Calculated properties

Sr2PbO4-type Cd2SnO4, +2.25% [001] uniaxial strain by GW (G0W0 from HSE06) → computed energy band gap 2.10 eV